α-cristobalite SiO2(101) with 4.9 single silanols per nm², band of the Si-O stretch of OH bonded to Si (mixed with the bend of OH bonded to Si; motion of the slab's own bonds; 5 modes per cell) at the reacting site before the step O-H* + Hf(NEtMe)4 → O-Hf(NEtMe)3* + HNEtMe, 1.6 nm² cell; PBEsol (remark: not checked against measurements; rough, from few k-points); infrared band strength per cell, summed over the two in-plane axes: 610 km/mol
β-Si3N4(0001) covered with NH2 (6.0 nm⁻²) and NH (6.0 nm⁻²), band of the rock of CH3 bonded to Si (the higher in wavenumber of 2 such; 2 modes per cell) at the reacting site after the step N-H* + SiMe3(NMe2) → N-SiMe2(NMe2)* + CH4, 1.5 nm² cell; r2SCAN+rVV10 (remark: not checked against measurements; the product may have lower forms); infrared band strength per cell for out-of-plane polarisation: 13 km/mol
H-saturated Si(100)-2×1 (two H per dimer, one on each Si), band of the bend of SiH bonded to three Si (10 modes per cell) at the reacting site before the step Si-H* + MoOCl4 → Si-MoOCl3* + HCl, 1.2 nm² cell; r2SCAN+rVV10 (remark: not checked against measurements); infrared band strength per cell for out-of-plane polarisation: 1.1 km/mol
OH-terminated amorphous InGaZnO4 (6.9 OH nm⁻²), band of the Si-O stretch of O bonded to Ga and Si (mixed with the Ga-O stretch of O bonded to Ga and Si; one mode per cell) at the reacting site before the step O-H* + O-SiMe2(NMe2)* → (O)2SiMe2* + HNMe2 (earlier: SiMe2(NMe2)2 binds at O-H and loses NMe2 as HNMe2), 1.2 nm² cell; r2SCAN+rVV10 (remark: not checked against measurements; one small patch, and a learned potential made the glass); infrared band strength per cell for out-of-plane polarisation: 59 km/mol
hydroxylated monoclinic HfO2(-111) with terminal and bridging OH densities of 2.3 and 2.3 nm⁻² respectively, band of the bend of OH bonded to two Hf (the lower in wavenumber of 2 such; one mode per cell) at the reacting site before the step O-H* + AlMe3 → O-AlMe2* + CH4, 1.3 nm² cell; rev-vdW-DF2 (remark: not checked against measurements); infrared band strength per cell for out-of-plane polarisation: 29 km/mol
clean Ru(0001), band of the up-and-down vibration of H bonded to three Ru (mixed with the in-plane vibration of H bonded to three Ru; 3 modes per cell) at the reacting site after the step SiH3* → SiH2* + H* (earlier: SiH4 dissociates at its bond to H), 1.0 nm² cell; PBEsol (remark: not checked against measurements; other bonds also changed, which the equation doesn't show; the product may have lower forms); infrared band strength per cell for out-of-plane polarisation: 0.0 km/mol